According to r2SCAN+rVV10, a surface Al atom (bonded to 6 Ni and 2 Al, and to 2 F and N of the adsorbate; 0.4 Å above the adsorbate-free surface's top heavy atom) beside reacted NF3 (split into N (on Al and Ni) and 3 × F (on Al)) on clean NiAl(110) (1.08 nm⁻² coverage) (remark: other products may be lower) has a shortest Al-Ni bond distance of 2.62 Å, an Al-Ni bond length (max) of 2.84 Å, a shortest Al-Al bond distance of 2.88 Å, a largest bonded Al–Al distance of 2.92 Å, an Al–F bond length to the adsorbate of 1.83 Å and an Al–N bond length to the adsorbate of 1.91 Å.